Within r2SCAN, the (212) facet of Mo2TcSi (#131) is found to have a WF of 4.2 eV. Within r2SCAN, the (112) surface of BaAu2Ge2 (I4/mmm) is found to have a WF of 3.6 eV. Within r2SCAN, the (112) facet of ErPd5As (#123) is found to have a WF of 4.5 eV. Within r2SCAN, the (10-1) surface of FeSi3 (P21/m) (no spin) is found to have a WF of 4.6 eV. The (10-12) surface of Sc2Os3Al (P63/mmc) was studied in r2SCAN, where its WF equals 3.9 eV. Within r2SCAN+rVV10, the (10-12) surface of Rh3InBi2 (P6/mmm) is found to have a WF of 4.3 eV. The (010) facet of LaIr2B2 (#70) was studied in r2SCAN, where its WF equals 4.0 eV. The (11-28) facet of Ti2B2C (#194) was studied in PBEsol, where its WF equals 4.2 eV. Within PBEsol, the (001) facet of ordered Hf0.5Ti0.5N (#141) is found to have a WF of 2.6 eV. Within r2SCAN, the (210) facet of W3Ge (#223) is found to have a WF of 4.6 eV. Within r2SCAN+rVV10, the (101) surface of Ta3N (Immm) is found to have a WF of 3.7 eV. The (111) facet of HfZrO (#14) was studied in r2SCAN, where its WF equals 3.1 eV. Within r2SCAN+rVV10, the (01-14) facet of Ca2PtInGaAs3 (#164) is found to have a WF of 4.5 eV. The (10-12) facet of ordered Hf0.5Zr0.5N (#194) was studied in r2SCAN, where its WF equals 3.6 eV. The (113) surface of TiNb2 (Fmmm) was studied in r2SCAN+rVV10, where its WF equals 4.5 eV. Within r2SCAN, the (116) facet of Ni3CdZn2Al12 (#141) (spin-restricted) is found to have a WF of 4.3 eV.